Sr2SnRuO6 (strontium tin ruthenium oxide) (No. 12) was studied in r²SCAN, where its average distance between Sn and its 6 nearest neighbours equals 2.054 Å and its average distance between Ru and its 6 nearest neighbours equals 2.006 Å.
Within r²SCAN, YAgSn2S4 (yttrium silver tin sulfide) (No. 10) is found to have an average distance between Sn and its 6 nearest neighbours of 2.908 Å.
Within HSE06+D3, TiSnPtS4Se2 (No. 8) is found to have an average distance between Sn and its 6 nearest neighbours of 2.596 Å and an average distance between Ti and its 6 nearest neighbours of 2.482 Å.
Within r²SCAN, SnPb4HgSe6 (tin lead mercury selenide) (No. 5) is found to have an average distance between Sn and its 6 nearest neighbours of 3.035 Å and an average distance between Pb and its 6 nearest neighbours of 3.077 Å.